Simulation summary

BaCF2MnO3 (P63/m), point defect Cl_O, 1 of 18 replaced by mBEEF -> net spin magnetic moment per cell 29 μ_B, highest spin moment of any atom 4.594 μ_B
AlGa3N3P (Pm), point defect Zn_Ga (site 1 of 3), 1 of 12 replaced by PBEsol (remark: doubtful) -> net spin magnetic moment per cell 0.259 μ_B, highest spin moment of any atom 0.035 μ_B
potassium yttrium ruthenium hydride KYRuH6 (F-43m), point defect Ba_K, 1 of 8 replaced by r2SCAN (remark: doubtful: the moment doesn't fit the electron count, so bands are partly filled on this k-mesh) -> net spin magnetic moment per cell 0.778 μ_B, highest spin moment of any atom 0.037 μ_B
K2Na2SSe (P4mm), neutral K vacancy (13-fold site), 24-atom cell by PBEsol -> net spin magnetic moment per cell 1 μ_B, highest spin moment of any atom 0.155 μ_B
2H-gallium(III) phosphide, point defect Fe_Ga, 1 of 18 replaced by PBEsol -> net spin magnetic moment per cell 3 μ_B, highest spin moment of any atom 2.356 μ_B
FSe2 (P1), point defect Cl_Se (site 4 of 4), 6.25% Cl-doped by rVV10 (remark: doubtful: the moment doesn't fit the electron count, so bands are partly filled on this k-mesh) -> net spin magnetic moment per cell 0.562 μ_B, highest spin moment of any atom 0.160 μ_B
KAuC2 (P4/mmm), neutral C-on-Au antisite, 32-atom cell by r2SCAN -> net spin magnetic moment per cell 1 μ_B, highest spin moment of any atom 0.161 μ_B
magnesium zirconium titanium oxide Mg2ZrTiO6 (P4mm), vanadium substituting for Ti, 1 of 4 replaced by r2SCAN -> net spin magnetic moment per cell 1 μ_B